DFT results

| Formula | Symmetry | System | Theory | Remark | Result |
|---|---|---|---|---|---|
| Ca₂LaO₆Ru | R3̄, no. 148 | Re(Ru), 1/4 substitution | DFT (PBEsol) | doubtful | net μ_spin per cell 7.001 μ_B |
| Ti3TaCo8 | P-4m2 | Mo substituting for Ti (next to 12 Co, 2 Ta and 2 Ti), 1 in 6 | DFT (PBEsol) | - | density of states N(E) averaged over approximately E_F ± 0.4 eV 1.441 states/eV per atom; DOS spin polarization near E_F -10.11 %; maximum spin magnetic moment on a single atom 0.390 μ_B |
| Hf2ZnN | R-3m | (11-20) surface, 4.8 Å film | hybrid DFT (HSE06) | - | work function 3.69 eV |
| S₂Sb | C2/m, no. 12 | Te(Sb) (site 2 of 2), 1/12 substitution | rVV10 | - | energy of substitution 1.65 eV |
| CGeSi(010) surface | Cm, no. 8 | t_film = 9.9 Å | hybrid DFT (HSE06) | doubtful: it includes the strain energy of another functional's geometry | surface energy σ 1.21 J/m^2 |
| RuVW | - | thin (100)-oriented layer, roughly 8 Å in thickness, outermost Ru sites occupied by Fe | DFT (r2SCAN) | doubtful | density of states N(E) averaged over approximately E_F ± 0.2 eV 0.917 states/eV per atom; DOS spin polarization near E_F -29.05 %; maximum spin magnetic moment on a single atom 2.941 μ_B |
| elpasolite F₆NaRb₂V | - | - | PBEsol+DMFT | - | largest local d moment surviving at long times in the paramagnet 1.959 μ_B; largest instantaneous d-shell moment m_inst 2.079 μ_B |
| AsOSc₂ | R3̄m, no. 166 | Cl(O), doped with 25% chlorine | HISS | - | density of states N(E) averaged over approximately E_F ± 0.4 eV 0.296 states/eV per atom |
| Al₄Co₂NiRu | P4/mmm, no. 123 | neutral Nᵢ, vs. pure elements, 32 atoms/cell | hybrid DFT (HSE06) | doubtful: it includes the strain energy of another functional's geometry | defect formation enthalpy ΔH_f 1.94 eV |
| Cl₆IrLiNa₂ | R3, no. 146 | Hg(Na) (site 1 of 2), 1/8 substitution | hybrid DFT (HSE06) | - | theoretical maximum gap around the Fermi energy 1.785 eV; theoretical energy gap between occupied and unoccupied states 1.049 eV; net μ_spin per cell 1 μ_B; maximum spin magnetic moment on a single atom 0.465 μ_B |
| S₂Sn | Fd3̄m, no. 227 | - | PET-MAD-S 1.6 (machine-learned potential) | - | cell volume per atom 23.6 Å3/atom |
| LaPt₂TiZn | I4̄m2, no. 119 | - | MACE-MPA-0 (machine-learned potential) | - | bulk modulus 107 GPa |